When the etch step (*O)2SiF2 + CF2(g) → (*O)SiF2-CF2-*O (CF2 inserting into the Si-O back bond) on α-quartz SiO$_2$(0001) slab terminated with 9.7 fluorine atoms per nm² (supercell cross-section 1.44 nm²) is calculated with r²SCAN+rVV10 (remark: this method missed its lab check on barriers), the barrier height ΔE‡ above the adsorbed pre-reaction complex is 0.70 eV, the transition-state energy relative to the separated reactants is 0.45 eV, the backward barrier is 1.15 eV and the effective barrier (largest energy rise from an earlier to a later state along the pathway) is 0.70 eV.
When the ligand transfer F* + Si(CH3)4 → CH3* + SiF(CH3)3, which hands CH3 to a top Si atom (originally bonded to 3 N and 1 F) on β-Si$_3$N$_4$(0001) (θ_F = 6.0 nm⁻², θ_NH = 6.0 nm⁻²) (1.50 nm^2 surface supercell) is calculated with rev-vdW-DF2//r²SCAN+rVV10 (remark: r2SCAN+rVV10 missed its lab check on barriers; a lower path may exist), the barrier height measured from the adsorbed state is 3.32 eV, the transition-state energy relative to the separated reactants is 3.01 eV, the activation energy of the reverse reaction, measured from the adsorbed products is 3.45 eV and the maximum energy climb along the path through desorption, from any state to a later one is 3.32 eV.